DFT results

1. tetragonal LaNi2B2C in I4/mmm: DFT-PBE magnetization M 0.00 μB per atom
2. trigonal BaLaFe8 in P-3m1: DFT-r2SCAN (remark: the magnetic order is undecided) magnetization M 0.00 μB per atom
3. cubic Ni3In3Ga4 in Im-3m: DFT-r2SCAN magnetization M 0.00 μB per atom
4. hexagonal Li3PtGe in P-6: DFT-r2SCAN magnetization M 0.00 μB per atom
5. tetragonal ScPt4Al in P4/mmm: DFT-r2SCAN magnetization M 0.00 μB per atom
6. Lu2Co15Cd2 in R-3m: DFT-r2SCAN magnetization M 1.28 μB per atom
7. tetragonal Rb2SiI6 in P4/mnc: r2SCAN+rVV10 magnetization M 0.00 μB per atom
8. orthorhombic NaTbHf2O6 in Imm2: DFT-r2SCAN (remark: 4f moments left out) magnetization M 0.00 μB per atom
9. monoclinic Na5AlSi2O8 in C2: DFT-r2SCAN magnetization M 0.00 μB per atom
10. ScMgIn in P63/mmc: DFT-PBEsol magnetization M 0.00 μB per atom
11. Ca2Ir2Si in Immm: DFT-r2SCAN magnetization M 0.00 μB per atom
12. orthorhombic MnTa2NbS8 in Pmm2: r2SCAN+rVV10 magnetization M 0.00 μB per atom
13. orthorhombic BeFeCrO4 in Pnma: DFT-r2SCAN magnetization M 0.29 μB per atom
14. tetragonal LaCuSiSe4 in I-4: r2SCAN+rVV10 magnetization M 0.00 μB per atom
15. tetragonal LiGdSiS4 in I-4: DFT-r2SCAN magnetization M 0.00 μB per atom
16. monoclinic Y2Fe2B2C in C2/m: DFT-r2SCAN magnetization M 0.00 μB per atom
17. Yb3Mg2Ga in P-3m1: DFT-r2SCAN magnetization M 0.00 μB per atom
18. tetragonal NdScSi in I4/mmm: DFT-PBE (remark: 4f moments left out) magnetization M 0.25 μB per atom
19. triclinic Sr2Fe5O10 in P1: DFT-r2SCAN magnetization M 0.29 μB per atom
20. hexagonal BaZrSe3: r2SCAN+rVV10 magnetization M 0.00 μB per atom
21. monoclinic RbCrICl2 in Pc: r2SCAN+U magnetization M 0.80 μB per atom
22. YReSi in P-62m: DFT-r2SCAN magnetization M 0.21 μB per atom
23. rhombohedral K4Ge2Os2O11 in R-3m: DFT-r2SCAN magnetization M 0.00 μB per atom
24. orthorhombic Ba2Lu2O5 in Pbam: DFT-HSE06 magnetization M 0.00 μB per atom